{"compound": "pristine p(2×2)-reconstructed Ge(100) with buckled dimers", "system": "Si atom (bonded to 3 Cl and Si) of intact adsorbed Si2Cl6, adsorbate coverage of 0.78 per nm²", "method": "r2SCAN+rVV10", "remark": "at best metastable, as a reacted form is lower", "minimum bond distance r_min(Si–Cl) [angstrom]": 2.04, "max. Si-Cl bond distance [angstrom]": 2.21, "d(Si–Si) [angstrom]": 2.42, "perpendicular height above the outermost heavy atom of the adsorbate-free substrate [angstrom]": 2.8}
{"compound": "bare bixbyite In2O3(111)", "system": "Si atom (in Cl3Si; bonded to 3 Cl, and to O of the surface) of reacted SiCl4 (split into Cl3Si (on O) and Cl (on In)), coverage 0.56 per nm²", "method": "r2SCAN+rVV10", "remark": "other products may be lower", "minimum bond distance r_min(Si–Cl) [angstrom]": 2.01, "max. Si-Cl bond distance [angstrom]": 2.10, "distance from adsorbate Si to the bonded surface O atom [angstrom]": 1.60, "perpendicular height above the outermost heavy atom of the adsorbate-free substrate [angstrom]": 1.7}